First-principles data

Formula  Space group  Case  Theory  Remark  Result
trigonal Sn4ZrS5Se5  P3m1  -  DFT (LDA)  doubtful: it includes the strain energy of another functional's geometry  enthalpy of formation -0.64 eV atom⁻¹
monoclinic ordered SrZn0.5Cd1.5SnSi  C2  fixed Sr2ZnCd3Ge2Si2 cell  DFT-r2SCAN  without LO-TO splitting  highest optical phonon frequency at Γ 368 cm-1
NbPSe  Immm  -  optB88-vdW  -  density of states within about 0.2 eV of the Fermi energy 0.505 states/eV per atom
B3P2Sb  Imm2  at 2 GPa  DFT-r2SCAN  without LO-TO splitting  highest optical phonon frequency at Γ 804 cm-1